DFT results

Nb6VRu5 (Cmmm); r2SCAN; Bader volume averaged over Nb sites: 13.9 Å3; Bader volume averaged over V sites: 11.9 Å3; Bader volume averaged over Ru sites: 18.6 Å3
Pt5ZnP (P4/mmm); r2SCAN; Bader volume averaged over Pt sites: 16.9 Å3; Bader volume averaged over Zn sites: 9.9 Å3; Bader volume averaged over P sites: 10.7 Å3
RbVCl5 (Imm2); r²SCAN+U+rVV10; Bader volume averaged over Rb sites: 29.1 Å3; Bader volume averaged over V sites: 9.1 Å3; Bader volume averaged over Cl sites: 33.5 Å3
LuMnInSe3 (Cmcm); r²SCAN+rVV10; Bader volume averaged over Lu sites: 14.4 Å3; Bader volume averaged over Mn sites: 13.5 Å3; Bader volume averaged over In sites: 28.1 Å3; Bader volume averaged over Se sites: 32.4 Å3
C2H6GaI3Se (P2_1/c); r²SCAN+rVV10; Bader volume averaged over Ga sites: 15.1 Å3; Bader volume averaged over C sites: 11.8 Å3; Bader volume averaged over H sites: 6.8 Å3; Bader volume averaged over Se sites: 26.4 Å3; Bader volume averaged over I sites: 52.4 Å3
Ag3TeSe3Cl (R3m); r²SCAN+rVV10; Bader volume averaged over Ag sites: 22.7 Å3; Bader volume averaged over Te sites: 33.6 Å3; Bader volume averaged over Se sites: 29.1 Å3; Bader volume averaged over Cl sites: 30.2 Å3
TlPbLaBr6 (P-31c); r²SCAN+rVV10; Bader volume averaged over Tl sites: 33.4 Å3; Bader volume averaged over Pb sites: 25.3 Å3; Bader volume averaged over La sites: 21.9 Å3; Bader volume averaged over Br sites: 42.9 Å3
TaPd9Al2 (P4/mmm); r2SCAN; Bader volume averaged over Ta sites: 12.6 Å3; Bader volume averaged over Pd sites: 16.5 Å3; Bader volume averaged over Al sites: 7.8 Å3
Y2AgAu4Ga3 (P-4m2); r2SCAN; Bader volume averaged over Y sites: 16.7 Å3; Bader volume averaged over Ag sites: 19.6 Å3; Bader volume averaged over Au sites: 24.8 Å3; Bader volume averaged over Ga sites: 15.8 Å3
Ba2Cu3GaSn4 (P-4m2); r2SCAN; Bader volume averaged over Ba sites: 26.5 Å3; Bader volume averaged over Cu sites: 18.7 Å3; Bader volume averaged over Ga sites: 20.9 Å3; Bader volume averaged over Sn sites: 27.8 Å3
YRh2Al (Fm-3m); r2SCAN; Bader volume averaged over Y sites: 12.6 Å3; Bader volume averaged over Rh sites: 21.8 Å3; Bader volume averaged over Al sites: 9.8 Å3
AgScO2 (P6_3/mmc); r2SCAN; Bader volume averaged over Ag sites: 20.2 Å3; Bader volume averaged over Sc sites: 8.4 Å3; Bader volume averaged over O sites: 13.3 Å3
C12H8Br2O2S (C2/c); r²SCAN+rVV10; Bader volume averaged over C sites: 11.2 Å3; Bader volume averaged over H sites: 6.6 Å3; Bader volume averaged over O sites: 17.4 Å3; Bader volume averaged over S sites: 6.9 Å3; Bader volume averaged over Br sites: 36.5 Å3
TlFe2I8 (C2/m); r²SCAN+U+rVV10; Bader volume averaged over Tl sites: 26.3 Å3; Bader volume averaged over Fe sites: 14.1 Å3; Bader volume averaged over I sites: 48.7 Å3
SrPt2Sb2 (P4/nmm); r2SCAN; Bader volume averaged over Sr sites: 19.2 Å3; Bader volume averaged over Pt sites: 25.7 Å3; Bader volume averaged over Sb sites: 23.2 Å3
NiV2S6 (C2/m); r²SCAN+rVV10; Bader volume averaged over Ni sites: 11.4 Å3; Bader volume averaged over V sites: 8.3 Å3; Bader volume averaged over S sites: 20.9 Å3